Within transition-state theory on r²SCAN+rVV10, tricarbonyl(trimethylenemethane)ruthenium adsorbed on a full inhibitor layer of CF3COOH (bound by CF3COOH + OH* → C2O2F3* + H2O; 3.4 per nm²) on amorphous SiO2 film surface with an areal OH density of 4.1/nm² (lateral cell area 1.45 nm², under 10 Pa of gas) (remark: not checked against measurements; one patch of a glass that a learned potential made; the slab has a lower form; with estimated vibrations) is found to have a log10 of the fractional coverage of physisorbed or chemisorbed intact molecules in equilibrium with the gas at 250 °C, not counting reactions of -8.3.